crystal	system	method	remark	¹⁷O NMR quadrupolar coupling parameter C_Q [MHz]	asymmetry parameter of the nuclear quadrupole interaction
amorphous InGaZnO4 of low density (4.75 g/cm³)	O atom (bonded to 1 In, 1 Ga and 2 Zn; 3.04 Å from the defect) at an O vacancy holding two H (charge +2; as one H on metal and a hydroxyl; the missing O was bonded to 2 In and 1 Ga; nearest metals Ga at 1.7 Å, In at 2.0 Å, In at 2.3 Å, In at 3.6 Å and Zn at 4.6 Å)	r²SCAN	such values missed their lab check; a learned potential made the glass	-2.99	0.89